Computed values

We ran r2SCAN+rVV10 on HCl/hydroxylated In₂O₃(111) (bixbyite, 2.3 HCl per nm² adsorbed on a surface with 3.4 bridging OH per nm²) (surface area of 1.78 nm² per cell) (remark: a rebuilt layer, which a real surface needn't reach) and found that its mean Bader charge before the modification (surface In bonded to 1 Cl of the added atoms) is 1.94 e, its mean Bader charge after the modification (surface In bonded to 1 Cl of the added atoms) is 1.93 e, its mean length of the intact back bonds to O before the modification (surface In bonded to 1 Cl of the added atoms) is 2.186 Å and its mean length of the intact back bonds to O after the modification (surface In bonded to 1 Cl of the added atoms) is 2.189 Å.

When the H⁻ + TiHCl dissociation channel of isolated TiH₂Cl⁻ is calculated with ωB97M-V//ωB97X-D3(BJ) (remark: not checked against measurements), the dissociation energy at 0 K is 3.34 eV.

When the gas-phase encounter complex of HfI₄ and Si(NH₂)₃ leading to HfI₃ and SiI(NH₂)₃ (doublet; second reactant: a molecular model of a K centre, which is a threefold Si with an unpaired electron; surface modeled: silicon nitride) is calculated with r2SCAN-D4//ωB97X-D3(BJ) (remark: not checked against measurements; strong spin-orbit coupling is left out), the enthalpy at 298 K relative to the separated reactants is -131.8 kJ/mol.

We ran DD-PBE0 on O vacancy in amorphous In–Ga–Zn–O with a cation ratio In:Ga:Zn of 2:1:2 (number of atoms: 161, sample index: 5, Fermi level: CBM, reference: ½O₂) (remark: a learned potential made the glass; not checked against measurements) and found that its formation energy at the most stable site (charge 0) is 2.40 eV.